First-principles data

According to MS2, a (110) slab of zinc-blende gallium(III) nitride (F-43m, No. 216) (6.4 Å film) (remark: doubtful: it includes the strain energy of another functional's geometry) has a surface energy γ of 2.1 J m-2.
According to PBEsol, a (110) slab of Sn<sub>4</sub>Cu (Ccce, No. 68) (5.6 Å film) has a surface energy γ of 0.5 J m-2.
According to PET-OMAD-S (machine-learned potential), the (001) surface of WC (Cmcm) (7.4 Å film) has a surface energy γ of 3.4 J m-2. In experiments on WC (P-6m2), the mean surface energy is 2.8 J/m².
According to SCAN, a (001) slab of NaCl-type potassium iodide (14.0 Å film) (remark: doubtful: it includes the strain energy of another functional's geometry) has a surface energy γ of 0.1 J m-2. Experiment gives it a surface energy of 0.139 J/m² ((001) face, extrapolated to 0 K, cleavage or contact angle).
At the r²SCAN level, a (0001) slab of InMo<sub>3</sub>Te<sub>3</sub> (P6<sub>3</sub>/m, No. 176) (9.2 Å film) shows a surface energy γ of 0.8 J m-2.
According to PW91, a (110) slab of niobium phosphide (NbP) (I4<sub>1</sub>md, No. 109) (4.7 Å film) (remark: doubtful: it includes the strain energy of another functional's geometry) has a surface energy γ of 2.0 J m-2.
According to PET-MAD-S 1.6 (machine-learned potential), the (110) surface of zinc-blende CuCl (F-43m) (17.3 Å film) (remark: doubtful: the cells may differ in a second way, such as a distortion that only some of them made, so their differences needn't come from the stated change) has a surface energy γ of -0.1 J m-2.
According to PET-MAD-S 1.6+D3(BJ) (machine-learned potential), a (111) slab of vacancy-ordered double perovskite cesium hexaiodostannate(IV) (6.7 Å film) has a surface energy γ of 0.1 J m-2.
According to r²SCAN, a (100) slab of PtPdSi<sub>2</sub> (Pmn2<sub>1</sub>, No. 31) (7.2 Å film) (remark: doubtful: it includes the strain energy of another functional's geometry) has a surface energy γ of 1.5 J m-2.
At the WC level, a (11-20) slab of Hg<sub>2</sub>SeTe (P3m1, No. 156) (6.9 Å film) (remark: doubtful: it includes the strain energy of another functional's geometry) shows a surface energy γ of 0.1 J m-2.
At the PBE level, a (110) slab of L21 SnMnNi<sub>2</sub> (8.4 Å film) (remark: doubtful: it includes the strain energy of another functional's geometry) shows a surface energy γ of 1.4 J m-2.
According to PW91, a (100) slab of Au<sub>2</sub>LaSi<sub>2</sub> (I4/mmm, No. 139) (4.4 Å film) (remark: doubtful: it includes the strain energy of another functional's geometry) has a surface energy γ of 1.0 J m-2.
According to rigid-ion Morse (force field), a (11-20) slab of SrBaO<sub>2</sub> (R-3m, No. 166) (5.7 Å film) has a surface energy γ of 1.0 J m-2.
According to PBEsol, a (110) slab of Hg<sub>2</sub>K (Imma, No. 74) (10.8 Å film) has a surface energy γ of 0.3 J m-2.
At the r²SCAN level, a (001) slab of SnInAu (C2/m, No. 12) (11.6 Å film) shows a surface energy γ of 0.4 J m-2.
According to LDA, the (101) surface of Zr2Fe (I4/mcm) (10.4 Å film) (remark: doubtful: it includes the strain energy of another functional's geometry) has a surface energy γ of 2.1 J m-2.